DFT results

Ge2SbPTe6 (space group Pm); MACE-MPA-0 (machine-learned potential) (remark: doubtful: it includes the strain energy of another functional's geometry); energy of mixing from GeSbTe3 and GePTe3 in the P21/m structure 16.57 meV/atom